Computed values

[r²SCAN] C (space group Fd3̄m, cubic), defect pair of a substitutional As dopant and a substitutional P dopant (As_C–P_C) (remark: As_C–P_C(0) is lower with its parts further apart): E(+/0) - E_VBM = 3.15 eV
[r²SCAN with HSE06 band edges] YZn₃N₃ (space group P6₃/mmc, hexagonal), substitutional Cr on the Zn site (Cr_Zn), 4f (1/3, 2/3, z) with z = 0.63: E(4+/3+) - E_VBM = 0.19 eV, E(3+/2+) - E_VBM = 0.22 eV
[r²SCAN with HSE06 band edges] MnP₄ (space group Cc, monoclinic), substitutional O on the P site (O_P), position 4a, x/a = 0.2, y/b = 0.25, z/c = 0.44: E(+/0) - E_VBM = 0.83 eV, E_CBM - E(+/0) = 0.89 eV
[HSE06] monoclinic ZrO₂, defect pair of substitutional Cl on the O site and substitutional Si on the Zr site (Cl_O–Si_Zr) (remark: Cl_O–Si_Zr(+5) can rearrange into a lower defect; Cl_O–Si_Zr(+5) may not be converged; the host may rearrange around Cl_O–Si_Zr(+3); the host may rearrange around Cl_O–Si_Zr(+5)): E(5+/3+) - E_VBM = 0.28 eV
[DD-RSH-CAM] Cu2ZnIn2S5 (space group Cm), Cu vacancy, site 2a at 0.2 0 0.2: E(0/-) - E_VBM = 0.81 eV, E_CBM - E(0/-) = 0.85 eV
[HSE06] Cu₂ZnSnSeS₃ (space group P1, triclinic), substitutional F on the Se site (F_Se): E(+/-) - E_VBM = 0.71 eV, E_CBM - E(+/-) = 0.45 eV
[r²SCAN with HSE06 band edges] InAl3P4 (space group P-43m), Ni on In's site: E(0/-) - E_VBM = 1.10 eV, E_CBM - E(0/-) = 1.31 eV, E(-/2-) - E_VBM = 2.07 eV, E_CBM - E(-/2-) = 0.34 eV
[r²SCAN with HSE06 band edges] M-YTaO4 (space group C2/c), Co on Ta's site: E(2+/0) - E_VBM = 1.10 eV, E_CBM - E(2+/0) = 4.61 eV
[r²SCAN with HSE06 band edges] Ba3HfF10 (space group Cmcm), Nb on Hf's site: E(+/0) - E_VBM = 5.20 eV, E_CBM - E(+/0) = 3.75 eV, E_CBM - E(0/-) = 1.45 eV
[HSE06] BaGaSnH (space group P3m1, trigonal), substitutional N on the Sn site (N_Sn) (remark: further charges may be stable): E(+/-) - E_VBM = 0.53 eV, E_CBM - E(+/-) = 0.29 eV
[r²SCAN+rVV10 with HSE06 band edges] L-SbOF (space group Pnma, orthorhombic), substitutional Cl on the O site (Cl_O) (remark: further charges may be stable): E(+/-) - E_VBM = 2.98 eV, E_CBM - E(+/-) = 1.21 eV
[HSE06] CuPt-ordered GaAlAs₂, native Al interstitial (Alᵢ): E(3+/+) - E_VBM = 0.36 eV, E_CBM - E(3+/+) = 1.35 eV